DFT results

Formula & Symmetry & System & measured & Theory & Remark & Result \\
\hline
Li$_2$ZnCl$_4$ & No. 141 & Cl-site Se, 1 in 16 & - & SevenNet-l3i5 (machine-learned potential) & - & substitution energy 2.68 eV \\
ordered Mg$_2$Sn$_{0.5}$Si$_{0.5}$O$_4$ & No. 216 & - & - & DFT-PBEsol & doubtful: two programs disagree under PBEsol & hole mass (harmonic mean over directions) 3.746 m_e \\
ordered ZrVS$_{1.5}$Se$_{2.5}$ & - & atomically thin sheet & - & DFT-r2SCAN & - & density of states within about 0.4 eV of the Fermi level 0.338 states/eV per atom; spin polarisation near the Fermi level 69.78 %; largest spin moment on one atom 1.279 μB \\
TiTaC$_2$ & No. 166 & Ti-site Mn, 1 in 7 & - & DFT-PBE & doubtful: it includes the strain energy of another functional's geometry & substitution energy 2.97 eV \\
ordered Hf$_{0.5}$Zr$_{0.25}$Ti$_{0.25}$O$_2$ & No. 82 & Ti-site Cu, 1 in 4 & - & DFT-PBE & - & lattice constant a 5.049 Å; lattice constant c 10.50 Å; mean distance from the doped site to its 4 nearest neighbours 1.893 Å; change in volume per atom 0.115 % \\
WS2 & - & sheet & - & DFT-HSE06 & - & ionization energy 6.10 eV \\
Ge$_2$Sb$_2$Se$_5$ & No. 164 & - & - & rev-vdW-DF2 & - & volume 25.1 Å³ per atom \\
ordered Cd$_{0.5}$Zn$_{0.5}$S$_{0.5}$Se$_{0.5}$ & No. 160 & (11$\bar{2}$0)-oriented surface, 8.1 Å film & - & PBE+D3(BJ) & - & surface energy 0.53 J/m² \\
Ni & - & substitutional Mn impurity, 1 in 27 & - & DFT-PBEsol & - & lattice constant a 3.469 Å; mean distance from the doped site to its 12 nearest neighbours 2.454 Å; change in volume per atom 0.619 % \\
ordered ReMoS$_{1.5}$SeTe$_{1.5}$ & No. 8 & - & - & PBE+D3(BJ) & - & density 8.269 g/cm³; mean distance to the nearest neighbour 2.488 Å; lattice constant a 26.59 Å; lattice constant b 3.252 Å; lattice constant c 5.649 Å; β of the conventional cell 99.04 ° \\
ordered Hf$_{0.5}$Zr$_{0.5}$SSe & - & atomically thin sheet & - & DFT-PBEsol & - & ionization energy 5.87 eV \\
AlCu & No. 166 & (11$\bar{2}$0)-oriented surface, 9.7 Å film & - & DFT (LDA) & - & density of states within about 0.2 eV of the Fermi level 0.392 states/eV per atom \\
NbW$_4$ & No. 166 & - & - & MACE-MPA-0 (machine-learned potential) & - & formation energy -0.05 eV per atom \\
Sn$_2$GeSe$_6$ & No. 162 & atomically thin sheet, 1 layer & - & rev-vdW-DF2 & - & formation energy -0.19 eV per atom \\
TiTaGe2Si2 & C2 & (100) surface, 6.4 Å film & - & DFT-PBE & doubtful: it includes the strain energy of another functional's geometry & surface energy 1.70 J/m² \\
Cs2HF & R-3m & (11-20) surface, 8.6 Å film & - & DFT-PBEsol & - & distance between the film's outermost nuclei 6.467 Å; shortest distance between two atoms 2.790 Å \\
Mo$_6$AlPt & No. 200 & - & - & PET-OMat-S (machine-learned potential) & - & volume 15.5 Å³ per atom \\
Y2BiO2 & I4/mmm & (100) surface, 5.8 Å film & - & DFT-PBE & - & surface energy 0.93 J/m² \\
rhombohedral Bi & R-3m & Pb substituting for Bi, 12.5% Pb & - & RPBE+SOC & - & density of states within about 0.4 eV of the Fermi level 0.460 states/eV per atom \\
ordered W$_{0.5}$Mo$_{0.5}$Se$_2$ & No. 59 & atomically thin sheet, 3 layers & - & PBE+D3(BJ) & - & electron affinity 3.92 eV \\
LiRhB$_2$ & No. 187 & B-site C, 1 in 12 & - & DFT-PBEsol & - & substitution energy 0.81 eV \\
Cu3Au-type MnNi$_3$ & - & - & saturation moment per atom = 1.1 μB (Cu3Au type, 0 K, ordered state) & DFT-PBE & - & magnetic moment 1.21 μB per atom \\
kyanite (Al$_2$SiO$_5$) & No. 2 & neutral Si vacancy (site 1 of 2), 32-atom cell & - & DFT-PBEsol & - & net spin moment of the cell 4 μB; largest spin moment on one atom 0.735 μB \\
galena (PbS) & No. 225 & (001)-oriented surface, 15.0 Å film & PbS (Fm-3m): electron affinity = 4.6 eV (300 K) & HSEsol & - & electron affinity 3.51 eV \\